DFT results

Q: What does HSE06 + Boltzmann transport with a constant relaxation time give for the hafnium vanadium silicide HfVSi [P4/nmm, tetragonal] (relaxed using the r2SCAN functional) (remark: the same calculation in r2SCAN missed its lab check on Hall coefficients for a constant mean free path; so anisotropic that a polycrystal's value can lie far from the mean)?
A: The ordinary R_H (B ∥ a, B → 0, 295 K) is 2.70 ×10⁻¹⁰ m³/C, the R_H (ordinary, B → 0, B ∥ c, T = 295 K, negative if electron-like) is 0.572 ×10⁻¹⁰ m³/C and the ordinary Hall effect (OHE) coefficient averaged over orientations at 295 K (weak field, negative for electrons) is 1.99 ×10⁻¹⁰ m³/C.